First-principles data

When GaAlAsSb [#26] is calculated with HSE06, the min. optical phonon freq. at Γ (imag. as negative) is 54.36 cm⁻¹. We ran HSE06 on CsSnGaF6 [#1] (-3.6% [001] uniaxial strain, lateral dimensions fixed) (remark: doubtful: this method may have relaxed the cell to another structure than the given one) and found that its min. optical phonon freq. at Γ (imag. as negative) is 17.11 cm⁻¹. We ran PBEsol on ordered In0.5Al0.5N [#160] (-1.6% (10-10) biaxial strain) and found that its min. optical phonon freq. at Γ (imag. as negative) is 133.1 cm⁻¹, its lattice thermal conductivity (κxx + κyy + κzz)/3 at 300 K is 84.00 W/m-K, its in-plane (⊥ c) lattice thermal conductivity at 300 K is 93.81 W/m-K, its c-axis κ_lat at 300 K is 64.39 W/m-K and its orientation-averaged phonon thermal conductivity at 300 K for isotopically pure material is 84.94 W/m-K. When palladosilicide (palladium silicide) is calculated with PBEsol, the min. optical phonon freq. at Γ (imag. as negative) is 48.41 cm⁻¹. When Lu10CuAu [#139] (+2.4% [001] uniaxial strain, lateral dimensions fixed) is calculated with r2SCAN, the min. optical phonon freq. at Γ (imag. as negative) is 36.22 cm⁻¹. We ran PBEsol on CsAuCdSe2 [Cmme] (+1.5% biaxial strain in the (001) plane) and found that its min. optical phonon freq. at Γ (imag. as negative) is 25.50 cm⁻¹, its average high-frequency dielectric constant is 5.883 and its long-wavelength index of refraction (isotropic average) is 2.425. We ran PET-MAD-S 1.6 (machine-learned potential) on Cu4Sn [I4/m] (+0.8% biaxial strain in the (001) plane) and found that its min. optical phonon freq. at Γ (imag. as negative) is 96.67 cm⁻¹. We ran r2SCAN on LaSc2In3 [#123] (constrained to the LaY2In3 lattice) and found that its min. optical phonon freq. at Γ (imag. as negative) is 56.66 cm⁻¹. We ran HSE06 on Nb5Cr [#65] and found that its min. optical phonon freq. at Γ (imag. as negative) is 120.9 cm⁻¹. We ran PET-OMAD-S (machine-learned potential) on IrCu [#166] and found that its min. optical phonon freq. at Γ (imag. as negative) is 131.8 cm⁻¹. We ran PBEsol on InGaO3 [#161] (+1.5% (0001) biaxial strain) and found that its min. optical phonon freq. at Γ (imag. as negative) is 130.1 cm⁻¹, its lattice thermal conductivity (κxx + κyy + κzz)/3 at 300 K is 8.198 W/m-K, its in-plane (⊥ c) lattice thermal conductivity at 300 K is 8.117 W/m-K, its c-axis κ_lat at 300 K is 8.359 W/m-K and its orientation-averaged phonon thermal conductivity at 300 K for isotopically pure material is 8.216 W/m-K. When α-vanadium pentoxide is calculated with r2SCAN, the min. optical phonon freq. at Γ (imag. as negative) is 65.89 cm⁻¹. We ran HSE06 on Ge5SSeTe3 [Cm] and found that its min. optical phonon freq. at Γ (imag. as negative) is 39.97 cm⁻¹. We ran r2SCAN on Mg3SSe2 [#71] (at 10 GPa) and found that its min. optical phonon freq. at Γ (imag. as negative) is 130.7 cm⁻¹, its lattice thermal conductivity (κxx + κyy + κzz)/3 at 300 K is 16.52 W/m-K and its orientation-averaged phonon thermal conductivity at 300 K for isotopically pure material is 17.21 W/m-K. When LaInAl3 [I4mm] is calculated with PBEsol, the min. optical phonon freq. at Γ (imag. as negative) is 64.59 cm⁻¹. When V7Rh [#229] is calculated with PBEsol, the min. optical phonon freq. at Γ (imag. as negative) is 159.8 cm⁻¹, the dimensionless electron–phonon coupling λel-ph is 0.718 and the electron mean free path at 300 K is 3.632 nm. When yttrium indium oxide [#33] is calculated with MACE-MPA-0 (machine-learned potential), the min. optical phonon freq. at Γ (imag. as negative) is 83.19 cm⁻¹. When Cu4S3O [#121] is calculated with PET-MAD-S 1.6 (machine-learned potential), the min. optical phonon freq. at Γ (imag. as negative) is 106.9 cm⁻¹. We ran PBEsol on Ca3Ga3Ge2SbO14 [#150] (constrained to the Sr3Ga3Ge2SbO14 lattice) and found that its min. optical phonon freq. at Γ (imag. as negative) is -36.15 cm⁻¹. When Ca2Pd3Cu [#166] is calculated with PBEsol, the min. optical phonon freq. at Γ (imag. as negative) is 67.81 cm⁻¹, the ρab (phonon-limited, 300 K) is 12.23 μΩ cm, the 300 K lattice-scattering resistivity along c is 9.090 μΩ cm, the dimensionless electron–phonon coupling λel-ph is 0.162 and the electron mean free path at 300 K is 15.68 nm. We ran LDA on TiGaB [#187] and found that its min. optical phonon freq. at Γ (imag. as negative) is 109.2 cm⁻¹. We ran r2SCAN on Mg3Cu2In [#123] (+0.75% (001) biaxial strain) and found that its min. optical phonon freq. at Γ (imag. as negative) is 60.55 cm⁻¹. When tin monoxide [#29] (at 6 GPa) is calculated with rVV10, the min. optical phonon freq. at Γ (imag. as negative) is 59.14 cm⁻¹. We ran r2SCAN on ZnMnO3 [#148] and found that its min. optical phonon freq. at Γ (imag. as negative) is 140.3 cm⁻¹. When CsAgO2 [#15] (constrained to the RbAgO2 lattice) is calculated with r2SCAN, the min. optical phonon freq. at Γ (imag. as negative) is 49.66 cm⁻¹, the average high-frequency dielectric constant is 4.015 and the long-wavelength index of refraction (isotropic average) is 2.004. When Sr4Zn [#221] (constrained to the Sr4Ag lattice) is calculated with LDA, the min. optical phonon freq. at Γ (imag. as negative) is 37.58 cm⁻¹. When MgZn5CdS7 [Cm] is calculated with r2SCAN, the min. optical phonon freq. at Γ (imag. as negative) is 43.31 cm⁻¹. When Ba4BiAsO8 [#65] (uniaxially strained by +0.75% along [100]) is calculated with PBEsol, the min. optical phonon freq. at Γ (imag. as negative) is -55.98 cm⁻¹. We ran r2SCAN on NaLiCdO2 [#12] (+1.5% (001) biaxial strain) and found that its min. optical phonon freq. at Γ (imag. as negative) is 49.97 cm⁻¹. We ran r2SCAN on Hf6Ga2C [P4/mmm] and found that its min. optical phonon freq. at Γ (imag. as negative) is 77.78 cm⁻¹. We ran r2SCAN on MgAsSe2Br [#12] and found that its min. optical phonon freq. at Γ (imag. as negative) is 44.24 cm⁻¹, its lattice thermal conductivity (κxx + κyy + κzz)/3 at 300 K is 1.607 W/m-K and its orientation-averaged phonon thermal conductivity at 300 K for isotopically pure material is 1.620 W/m-K. When In6P4SbAs [Cm] (-3% biaxial strain in the (010) plane) is calculated with SevenNet-0 (machine-learned potential), the min. optical phonon freq. at Γ (imag. as negative) is 38.92 cm⁻¹.